PBE gives CaZr(BO3)2 in R-3 a net magnetic moment μ of 0.00 Bohr magnetons per atom.
r2SCAN gives Lu3MgC in Pm-3m a net magnetic moment μ of 0.19 Bohr magnetons per atom.